| crystal | symmetry | case | functional | calculated VBM–CBM gap [eV] | measured |
|---|---|---|---|---|---|
| C18H4I4N4S4 | P-1 | at 2 GPa | hybrid DFT (HSE06) | 2.0 | - |
| BGaN<sub>2</sub> | P-6m2 | pressure: 4 GPa | DSH | 3.0 | - |
| SrPbTe2 | P4/mmm | on the lattice of CaPbTe2 | DFT (r2SCAN) | 1.4 | - |
| Ga<sub>2</sub>S<sub>2</sub>Te | R-3m | (0001)-plane biaxial strain: -1% | HSE06+D3(BJ) | 0.0 | - |
| Cl<sub>6</sub>NiRa | R-3m | in the unit cell of RaPdCl<sub>6</sub> | r2SCANh | 1.0 | - |
| chalcopyrite As<sub>2</sub>SiZn | I-42d | (110)-plane biaxial strain: -1.2% | HSEsol | 1.6 | unstrained As2SiZn (I-42d): band gap = 1.74 eV |
| HgMg<sub>2</sub>S<sub>2</sub>Se | R3m | - | SCAN0 | 2.4 | - |
| Al<sub>3</sub>Cu<sub>2</sub>IrPt<sub>3</sub> | Pmm2 | - | TM | 0.0 | - |